Computed values

## the gas-phase ion-pair formation e⁻ + ZrEtCl → ZrEt⁺ (rearranged) + Cl⁻ + e⁻
B2GP-PLYP-D3(BJ)//ωB97X-D3(BJ) results
remark: not checked against measurements; a ground state's spin is unsure
thermodynamic threshold energy at 0 K: 7.59 eV

## gas-phase electron-impact dissociative ionization Sn(SH)<sub>3</sub> + e⁻ → SH⁺ + Sn(SH)<sub>2</sub> + 2e⁻
ωB97M-V//ωB97X-D3(BJ) results
remark: not checked against measurements
thermodynamic threshold energy at 0 K: 11.65 eV

## SiH<sub>3</sub>SiHCl⁺ + H + 2e⁻ channel in electron ionization of gaseous Si<sub>2</sub>H<sub>5</sub>Cl, parent molecule: chlorodisilane
B2GP-PLYP-D3(BJ)//ωB97X-D3(BJ) results
remark: not checked against measurements
thermodynamic threshold energy at 0 K: 10.99 eV

## gas-phase Cl⁺ formation via e⁻ + LaCl → La + Cl⁺ + 2e⁻
ωB97M-V//ωB97X-D3(BJ) results
remark: not checked against measurements; includes a large, rough spin-orbit shift; a ground state's spin is unsure; spin-contaminated; an atom's spin-orbit lowering may be too small
thermodynamic threshold energy at 0 K: 18.09 eV

## gas-phase dissociative ionization e⁻ + MoOCl(OEt) → MoOCl + OEt⁺ (rearranged) + 2 e⁻
PBE0-D3(BJ)//ωB97X-D3(BJ) results
remark: not checked against measurements
thermodynamic threshold energy at 0 K: 10.37 eV

## loss of Cl⁻ from AlCl3(OH2) on gas-phase electron attachment to leave neutral AlCl2(OH2)
B2GP-PLYP-D3(BJ)//ωB97X-D3(BJ) results
remark: not checked against measurements
thermodynamic threshold energy at 0 K: 1.70 eV

## the gas-phase dissociative ionization e⁻ + GeF(NH2)3 → Ge(NH2)3 + F⁺ + 2 e⁻
CCSD(T)//ωB97X-D3(BJ) results
remark: not checked against measurements
thermodynamic threshold energy at 0 K: 23.04 eV

## the gas-phase dissociative electron attachment e⁻ + AuS → Au⁻ + S
r2SCAN-D4//ωB97X-D3(BJ) results
remark: not checked against measurements; includes a large, rough spin-orbit shift
thermodynamic threshold energy at 0 K: 0.77 eV

## e + CH2=CHCN → CH2CCN + H+ + 2e (dissociative ionization, gas phase), parent molecule: acrylonitrile
CCSD(T)//ωB97X-D3(BJ) results
thermodynamic threshold energy at 0 K: 18.13 eV

## gas-phase dissociative ionization e⁻ + APTES → CH3CH2OSi(OCH2CH3)CH2CH2CH2NH2⁺ (rearranged) + OEt + 2 e⁻, parent molecule: (3-aminopropyl)triethoxysilane
PBE0-D3(BJ)//ωB97X-D3(BJ) results
remark: not checked against measurements; a structure keeps a stray imaginary mode
thermodynamic threshold energy at 0 K: 8.56 eV

## ZnBr⁺ + I + 2e⁻ channel in electron ionization of gaseous ZnBrI
PBE0-D3(BJ)//ωB97X-D3(BJ) results
remark: not checked against measurements
thermodynamic threshold energy at 0 K: 11.93 eV

## e + GaH<sub>2</sub>(NH<sub>3</sub>) → NH<sub>3</sub> + GaH<sub>2</sub>+ + 2e (dissociative ionization, gas phase)
ωB97M-V//ωB97X-D3(BJ) results
remark: not checked against measurements
thermodynamic threshold energy at 0 K: 7.62 eV

## gas-phase ion-pair formation e⁻ + RuMe2 → RuMe⁺ + CH3⁻ + e⁻
CCSD(T)//ωB97X-D3(BJ) results
remark: not checked against measurements; a ground state's spin is unsure
thermodynamic threshold energy at 0 K: 9.70 eV

## gas-phase dissociative electron attachment e⁻ + BH2(OMe) → BH(OMe) + H⁻
ωB97M-V//ωB97X-D3(BJ) results
remark: not checked against measurements
thermodynamic threshold energy at 0 K: 3.71 eV

## gas-phase dissociative electron attachment e⁻ + GaH2(OtBu) → GaH2⁻ + OtBu
PBE0-D3(BJ)//ωB97X-D3(BJ) results
remark: not checked against measurements
thermodynamic threshold energy at 0 K: 2.76 eV

## the gas-phase dissociative ionization e⁻ + Al(MeCp)Me2 → AlMe2 + MeCp⁺ + 2 e⁻
B2GP-PLYP-D3(BJ)//ωB97X-D3(BJ) results
remark: not checked against measurements; a ground state's spin is unsure
thermodynamic threshold energy at 0 K: 11.21 eV